Computed values

crystal & symmetry & system & functional & atomic volume [Å^3/atom] \\
\hline
CoFe5N6 & C2 & - & DFT-r2SCAN & 11 \\
Sc5Te4Se4 & P-1 & - & DFT-r2SCAN & 28 \\
Ga2WN4 & Fd-3m & - & DFT-r2SCAN & 11 \\
Ca3Bi4Cr2O19 & R-3 & - & r²SCAN+rVV10 & 16 \\
Sc2ZrTi2N5 & R3m & no spin & DFT-r2SCAN & 11 \\
Ca6Ge8SbO24 & C2 & - & DFT-r2SCAN & 12 \\
Rh4Zr3Te4 & P-43m & - & r²SCAN+rVV10 & 22 \\
LaPtAu & Pmma & - & DFT-r2SCAN & 23 \\
NiPtZn3Si & F-43m & - & DFT-r2SCAN & 14 \\
Cd14GeSe16 & I-42m & - & r²SCAN+rVV10 & 28 \\
NiPt4 & C2/m & - & DFT-r2SCAN & 15 \\
Bi2Sn2Te3 & R-3m & - & r²SCAN+rVV10 & 33 \\
HfZr2Al12C12 & P3m1 & - & DFT-r2SCAN & 12 \\
MgCuGa2 & Cmcm & - & DFT-r2SCAN & 16 \\
Ti8Pt8Si7Sb & F-43m & - & DFT-r2SCAN & 17 \\
Ni2MoO6 & Pbcn & - & r²SCAN+U & 10 \\